Simulation summary

Task: estimate the r²SCAN result for the (110) facet of TaMnFeSn (space group F-43m) (thickness t = 12.9 Å).
Answer: ⟨dNN⟩ 2.611 Å, slab thickness between the outermost nuclei 12.10 Å and shortest nearest-neighbor distance 2.524 Å

Task: estimate the GGA-PBEsol result for the (0001) facet of Sr3As2 (space group P-3m1) (thickness t = 13.5 Å).
Answer: ⟨dNN⟩ 3.126 Å, slab thickness between the outermost nuclei 10.76 Å and shortest nearest-neighbor distance 3.067 Å

Task: estimate the GGA-PBEsol result for the (110) surface of Ni2MnIn (space group Fm-3m) (8.4 Å film).
Answer: ⟨dNN⟩ 2.491 Å, slab thickness between the outermost nuclei 6.980 Å and shortest nearest-neighbor distance 2.441 Å

Task: estimate the HSE result for the (001) surface of LiPF6 (space group Fm-3m) (14.6 Å film).
Answer: ⟨dNN⟩ 1.653 Å, slab thickness between the outermost nuclei 14.30 Å and shortest nearest-neighbor distance 1.570 Å

Q: What does r²SCAN give for the (001) facet of Ta11Ru (space group Immm) (thickness t = 6.9 Å)?
A: The ⟨dNN⟩ is 2.766 Å, the slab thickness between the outermost nuclei is 4.580 Å and the shortest nearest-neighbor distance is 2.732 Å.

Q: What does r²SCAN give for the (0001) facet of Pt3Pd (space group P63/mmc) (thickness t = 4.6 Å)?
A: The ⟨dNN⟩ is 2.715 Å, the slab thickness between the outermost nuclei is 2.621 Å and the shortest nearest-neighbor distance is 2.704 Å.

Q: What does r²SCAN give for the (100) facet of ScMn2Al5 (space group I4/mmm) (thickness t = 7.8 Å)?
A: The ⟨dNN⟩ is 2.671 Å, the slab thickness between the outermost nuclei is 6.372 Å and the shortest nearest-neighbor distance is 2.580 Å.

Q: What does GGA-PBEsol give for the (100) facet of EuC2 (space group I4/mmm) (thickness t = 5.7 Å)?
A: The ⟨dNN⟩ is 1.709 Å, the slab thickness between the outermost nuclei is 3.817 Å and the shortest nearest-neighbor distance is 1.269 Å.

Q: What does GGA-PBEsol give for the (010) facet of SrAgVTe3 (space group P21/m) (thickness t = 8.4 Å)?
A: The ⟨dNN⟩ is 2.738 Å, the slab thickness between the outermost nuclei is 7.492 Å and the shortest nearest-neighbor distance is 2.539 Å.

Q: What does r²SCAN give for the (010) surface of PdAg5 (space group Cmmm) (12.0 Å film)?
A: The ⟨dNN⟩ is 2.834 Å, the slab thickness between the outermost nuclei is 10.02 Å and the shortest nearest-neighbor distance is 2.820 Å.

Task: estimate the r²SCAN result for the (0001) surface of Mg3La (space group P63/mmc) (10.5 Å film).
Answer: ⟨dNN⟩ 3.235 Å, slab thickness between the outermost nuclei 7.985 Å and shortest nearest-neighbor distance 3.171 Å

Task: estimate the r²SCAN result for the (101) surface of Zr2Co2Cu (space group P4/mbm) (12.2 Å film).
Answer: ⟨dNN⟩ 2.459 Å, slab thickness between the outermost nuclei 11.16 Å and shortest nearest-neighbor distance 2.308 Å

Task: estimate the r²SCAN result for the (11-20) facet of BaSrPd2P2 (space group P-3m1) (thickness t = 6.2 Å).
Answer: ⟨dNN⟩ 2.623 Å, slab thickness between the outermost nuclei 4.480 Å and shortest nearest-neighbor distance 2.309 Å

Task: estimate the GGA-PBEsol result for the (001) facet of MnFe4 (space group I4/mmm) (thickness t = 14.0 Å).
Answer: ⟨dNN⟩ 2.403 Å, slab thickness between the outermost nuclei 12.58 Å and shortest nearest-neighbor distance 2.397 Å

Q: What does r²SCAN give for the (101) facet of Co5InAl4 (space group P4/mmm) (thickness t = 5.6 Å)?
A: The ⟨dNN⟩ is 2.448 Å, the slab thickness between the outermost nuclei is 5.255 Å and the shortest nearest-neighbor distance is 2.374 Å.

Q: What does r²SCAN give for the (10-10) facet of HfCuZn (space group P-62m) (thickness t = 5.8 Å)?
A: The ⟨dNN⟩ is 2.555 Å, the slab thickness between the outermost nuclei is 4.386 Å and the shortest nearest-neighbor distance is 2.497 Å.

Task: estimate the HSE result for the (100) facet of Cs2PdHgCl6 (space group I4/mmm) (thickness t = 11.1 Å).
Answer: ⟨dNN⟩ 2.569 Å, slab thickness between the outermost nuclei 10.67 Å and shortest nearest-neighbor distance 2.288 Å

Q: What does r²SCAN give for the (010) facet of La4N2SSe2 (space group C2/m) (thickness t = 8.0 Å)?
A: The ⟨dNN⟩ is 2.447 Å, the slab thickness between the outermost nuclei is 6.214 Å and the shortest nearest-neighbor distance is 2.038 Å.

Task: estimate the r²SCAN result for the (11-20) facet of La2Au6Al (space group P-3m1) (thickness t = 9.4 Å).
Answer: ⟨dNN⟩ 2.718 Å, slab thickness between the outermost nuclei 9.206 Å and shortest nearest-neighbor distance 2.507 Å

Q: What does GGA-PBEsol give for the (100) facet of NpAs2 (space group P4/nmm) (thickness t = 7.8 Å)?
A: The ⟨dNN⟩ is 2.702 Å, the slab thickness between the outermost nuclei is 5.973 Å and the shortest nearest-neighbor distance is 2.631 Å.

Q: What does r²SCAN give for the (001) facet of CaLa4N4 (space group I4/m) (thickness t = 5.3 Å)?
A: The ⟨dNN⟩ is 2.326 Å, the slab thickness between the outermost nuclei is 2.672 Å and the shortest nearest-neighbor distance is 2.300 Å.

Q: What does HSE give for the (101) surface of Rb2PoCl6 (space group I4/m) (6.0 Å film)?
A: The ⟨dNN⟩ is 2.773 Å, the slab thickness between the outermost nuclei is 2.982 Å and the shortest nearest-neighbor distance is 2.600 Å.

Q: What does GGA-PBEsol give for a (10-10) film of Mn3Ga (thickness: approx. 9 Å) (remark: not the ground state; doubtful: the cells may be in different spin or electronic states, so their differences needn't come from the stated change)?
A: The ⟨dNN⟩ is 2.463 Å and the out-of-plane distance between the outermost atoms is 7.526 Å.

Q: What does r²SCAN give for the (11-20) facet of BaInGe (space group P3m1) (thickness t = 9.1 Å)?
A: The ⟨dNN⟩ is 2.962 Å, the slab thickness between the outermost nuclei is 7.391 Å and the shortest nearest-neighbor distance is 2.625 Å.

Q: What does r²SCAN give for the (110) facet of ScNi5Al4 (space group P4/mmm) (thickness t = 4.1 Å)?
A: The ⟨dNN⟩ is 2.442 Å, the slab thickness between the outermost nuclei is 2.379 Å and the shortest nearest-neighbor distance is 2.369 Å.

Task: estimate the r²SCAN result for the (010) facet of In5AsSb4 (space group Cm) (thickness t = 9.1 Å).
Answer: ⟨dNN⟩ 2.749 Å, slab thickness between the outermost nuclei 7.594 Å and shortest nearest-neighbor distance 2.626 Å

Task: estimate the r²SCAN result for the (100) facet of WPt5 (space group Cmmm) (thickness t = 3.9 Å).
Answer: ⟨dNN⟩ 2.567 Å, slab thickness between the outermost nuclei 2.929 Å and shortest nearest-neighbor distance 2.510 Å

Q: What does GGA-PBEsol give for the (100) surface of PuIr2Si2 (space group P4/nmm) (4.1 Å film) (remark: not the ground state)?
A: The ⟨dNN⟩ is 2.458 Å, the slab thickness between the outermost nuclei is 2.462 Å and the shortest nearest-neighbor distance is 2.341 Å.

Task: estimate the r²SCAN result for the (10-10) facet of BaPt3 (space group R-3m) (thickness t = 7.9 Å).
Answer: ⟨dNN⟩ 2.682 Å, slab thickness between the outermost nuclei 7.699 Å and shortest nearest-neighbor distance 2.544 Å

Q: What does r²SCAN give for the (11-20) facet of BaIrNiZn (space group R3m) (thickness t = 8.5 Å)?
A: The ⟨dNN⟩ is 2.557 Å, the slab thickness between the outermost nuclei is 7.186 Å and the shortest nearest-neighbor distance is 2.344 Å.

Task: estimate the r²SCAN result for the (110) facet of MnCu2In (space group Fm-3m) (thickness t = 4.3 Å).
Answer: ⟨dNN⟩ 2.626 Å, slab thickness between the outermost nuclei 2.679 Å and shortest nearest-neighbor distance 2.602 Å

Q: What does r²SCAN give for the (11-20) facet of Ta2W2Mo (space group R-3m) (thickness t = 9.0 Å)?
A: The ⟨dNN⟩ is 2.706 Å, the slab thickness between the outermost nuclei is 6.890 Å and the shortest nearest-neighbor distance is 2.686 Å.